Calculated properties

formula	space group	theory	result
Sr2CuCoN2	Pmmm	r2SCAN	volumetric mass density 5.27 g/cc; decomposition energy ΔE$_d$ (compound minus competing phases) 24 meV atom⁻¹; cohesive energy 4.18 eV atom⁻¹
RbSr(CO$_3$)F	P$\bar{6}$m2, No. 187	rev-vdW-DF2	volumetric mass density 3.59 g/cc; decomposition energy ΔE$_d$ (compound minus competing phases) -9 meV atom⁻¹